Computed values

LiNbF6 (space group R-3) was studied in r2SCAN+rVV10, where its density equals 3.60 g/cm³, its energy above competing phases equals -81 meV/atom and its cohesive energy equals 5.12 eV/atom.
Mn3RuOs (space group Imm2) was studied in DFT (r2SCAN), where its density equals 11.27 g/cm³, its cohesive energy equals 4.91 eV/atom and its states at Fermi level equals 0.67 per eV per atom.
Measurements on BaTiSi3O9 (P-6c2) find a density of 3.64 g/cm³ (benitoite, measured specific gravity). BaTiSi3O9 (space group P-6c2) was studied in DFT (r2SCAN), where its density equals 3.66 g/cm³, its energy above competing phases equals -21 meV/atom and its cohesive energy equals 6.51 eV/atom.
Within DFT (r2SCAN), Ca5Sn3 (space group I4/mcm) is found to have a density of 3.61 g/cm³, an energy above competing phases of 6 meV/atom, a cohesive energy of 3.28 eV/atom and a states at Fermi level of 0.25 per eV per atom.
Within r2SCAN+rVV10, AgScF6 (space group P2_1/c) is found to have a density of 4.05 g/cm³, an energy above competing phases of 17 meV/atom and a cohesive energy of 4.30 eV/atom.
Within DFT (r2SCAN), ThOs2SiC (space group Cmcm) is found to have a density of 13.59 g/cm³, an energy above competing phases of -52 meV/atom, a cohesive energy of 7.48 eV/atom and a states at Fermi level of 0.34 per eV per atom.
Within DFT (r2SCAN), MgPdCd (space group Pnma) is found to have a density of 7.65 g/cm³, an energy above competing phases of 35 meV/atom, a cohesive energy of 2.74 eV/atom and a states at Fermi level of 0.23 per eV per atom.
NaAlS2 (space group C2/c) was studied in r2SCAN+rVV10, where its density equals 2.25 g/cm³, its energy above competing phases equals -50 meV/atom and its cohesive energy equals 4.18 eV/atom.
Within r2SCAN+rVV10, BaPbS2 (space group Pm) is found to have a density of 5.64 g/cm³, an energy above competing phases of 6 meV/atom and a cohesive energy of 4.42 eV/atom.
InCrSn2Se6 (space group P-31m) was studied in r2SCAN+rVV10, where its density equals 5.47 g/cm³, its energy above competing phases equals 72 meV/atom, its cohesive energy equals 3.49 eV/atom and its states at Fermi level equals 0.20 per eV per atom.
Within DFT (r2SCAN), Sr(OCN)2 (space group Fdd2) is found to have a density of 2.81 g/cm³, an energy above competing phases of 108 meV/atom and a cohesive energy of 5.87 eV/atom.
Within r2SCAN+rVV10, LiAlCl4 (space group I4_1/a) is found to have a density of 2.01 g/cm³, an energy above competing phases of 7 meV/atom and a cohesive energy of 3.72 eV/atom.
Ba2ZrSe4 (space group P42/ncm) was studied in r2SCAN+rVV10, where its density equals 5.16 g/cm³, its energy above competing phases equals 43 meV/atom and its cohesive energy equals 5.09 eV/atom.
KPdH2 (space group Cmcm) was studied in DFT (r2SCAN), where its density equals 3.64 g/cm³, its energy above competing phases equals 85 meV/atom, its cohesive energy equals 2.63 eV/atom and its states at Fermi level equals 0.39 per eV per atom.
Within DFT (r2SCAN), Li2Pt (space group P6/mmm) is found to have a density of 8.68 g/cm³, an energy above competing phases of -53 meV/atom, a cohesive energy of 3.50 eV/atom and a states at Fermi level of 0.22 per eV per atom.
Within DFT (r2SCAN), CsSrH3 (space group Pm-3m) is found to have a density of 3.23 g/cm³ and a cohesive energy of 2.38 eV/atom.